Simulation summary

PBE+D3(BJ) predicts that beta-Ga2O3 (remark: doubtful: it includes the strain energy of another functional's geometry) has a heat of formation of -1.89 eV/atom. In experiments on it, the formation enthalpy is -1089 kJ/mol (298.15 K).
DFT-PBEsol gives K2Hg3Pb2S8 [C2] an orientationally averaged effective hole mass (harmonic average) of 0.919 mₑ.
RPBE gives Nb3Mo2CN4 [Amm2] (+1.5% equibiaxial strain in (001)) a computed Eg of 0.00 eV.
DFT-PBE gives Zr4CrGa3 [I4/mcm] a largest atomic spin magnetic moment of 2.680 μB.
DFT-PBE predicts that Li2VNbO6 [P4/m] (in the Li2TaNbO6 lattice) has a computed minimum direct band gap of 0.750 eV.
PBE+U gives Ag2Mn3VO8 [R-3m] a density of states within about 0.4 eV of the Fermi energy of 0.193 states/eV per atom, a spin polarization near the Fermi level of 99.59 % and a largest atomic spin magnetic moment of 3.591 μB.
MACE-MPA-0 (machine-learned potential) gives CoCu2Al [P4/mmm] a volume of 12.1 A^3/atom.
MACE-MPA-0 (machine-learned potential) gives RuB2 [Pmmn] (-1% uniaxial strain along [001]) a lowest ω_opt(Γ) (< 0 if imaginary) of 150.3 cm-1.
DFT-PBE gives CdAg3 [I4/mmm] a computed Eg of 0.00 eV.
DFT (LDA) gives Pb2Nb2O7 [Fd-3m] (-1.6% equibiaxial strain in (001)) an electron effective mass of 0.90 mₑ.
PBE+U predicts that CoZnCr4O8 [F-43m] has a net spin moment of 0.64 μB/atom.
DFT-r2SCAN predicts that CdSnZnO3 [Pmm2] has an electron effective mass of 0.40 mₑ.
PBE+rVV10L predicts that TaReS3Se [P3m1] has a density of states within about 0.2 eV of the Fermi energy of 0.687 states/eV per atom, a spin polarization near the Fermi level of 14.37 % and a largest atomic spin magnetic moment of 0.281 μB.
DFT-PBE gives BaPbAsBr [Pmm2] (in the BaPbAsI lattice) a mean nearest-neighbour (NN) spacing of 2.981 angstrom and an avg. NN distance at the Br site (4 neighbors) of 3.491 angstrom.
DFT-PBEsol predicts that cubic CsSnCl3 [Pm-3m] has an elastic modulus C44 of 5.34 GPa, an isotropic Poisson ratio (VRH) of 0.323, a longitudinal sound speed in the polycrystalline material of 3.372 km/s, a transverse wave speed cT in a polycrystalline solid of 1.723 km/s and an elastic Debye temperature θD of 178.0 K.
EAM (force field) predicts that CoNiCu2 [Pmm2] (uniaxially strained by +1.5% along [001]) has a volume of 11.6 A^3/atom.